First-principles data

EV93 gives AuCsTe(001) (space group Pmma) (14.5 Å film) a theoretical Eg^dir of 1.617 eV.